## TiAgAl2 (P-6m2, #187)
DFT (r2SCAN) results
remark: without LO-TO splitting
highest-frequency Γ mode without LO–TO splitting: 335 cm⁻¹

## Pt2Pd3 (I4/mmm, #139)
hybrid DFT (HSE06) results
formation enthalpy: -0.03 eV/atom

## Cd5MgS6 (C2/m, #12)
DFT-PBEsol results
theoretical lowest direct bandgap: 0.393 eV

## SnZn4Se5 (Imm2, #44), -0.5% biaxial strain in the (001) plane
DFT-PBEsol results
E(ε) − E(0): 0.198 meV per atom
mean in-plane stress σ_∥ (positive = tensile): -0.258 GPa

## BaLa2Ga3 (P4/mmm, #123)
MACE-MPA-0 (machine-learned potential) results
formation enthalpy: -0.48 eV/atom

## Rb4GaBr5 (I4, #79)
DFT (r2SCAN) results
hole effective mass m_h* harmonically averaged over directions: 1.820 mₑ

## TaSi4C5 (Cm, #8)
DFT-PBEsol results
average Ta-site bond length (4 nearest neighbors): 2.302 Å

## Ca3Mg2Cu2As4 (P-3m1, #164)
PET-OMat-S+D3(BJ) (machine-learned potential) results
elastic constant C44: 44.40 GPa
polycrystalline Poisson's ratio ν (Hill average): 0.220
polycrystalline longitudinal sound velocity: 5.272 km s⁻¹
polycrystalline shear wave velocity: 3.160 km s⁻¹
θ_D from elastic constants: 379.9 K

## Ca2PtIn (P4/mmm)
DFT (r2SCAN) results
lowest q = 0 optical phonon frequency ν_opt (minus sign if imaginary): 68.26 cm⁻¹

## Ga3AlSb2PN (Pm)
WC results
DOS near E_F (about ±0.4 eV): 0.128 states/eV per atom
excess enthalpy over a mechanical mixture of Pmm2 Ga3AlSb3N and Pmm2 Ga3AlP3N: 7.178 meV per atom

## B2 IrAl (Pm-3m, #221)
PET-OMat-S (machine-learned potential) results
remark: without LO-TO splitting
highest-frequency Γ mode without LO–TO splitting: 279 cm⁻¹

## Ba3SrSn2Te6 (Cm, #8)
HISS results
remark: doubtful: it includes the strain energy of another functional's geometry
excess enthalpy over a mechanical mixture of P-3m1 Ba2SnTe3 and P-3m1 Sr2SnTe3: 1.379 meV per atom

## AgAl3 (Pmmn)
DFT (r2SCAN) results
mean atomic volume: 16.2 Å³/atom

## cotunnite-type cadmium(II) fluoride
PBEsol+D3(BJ) results
formation enthalpy: -2.23 eV/atom
measured: CdF2 (Fm-3m): formation enthalpy = -700.4 kJ/mol (298 K, fluorine bomb calorimetry)

## Ir4Fe (R-3m, #166)
r2SCAN-L results
magnetic moment: 0.57 Bohr magnetons per atom

## SiGeCl4 (Pmn21, #31)
rVV10 results
lowest q = 0 optical phonon frequency ν_opt (minus sign if imaginary): 18.22 cm⁻¹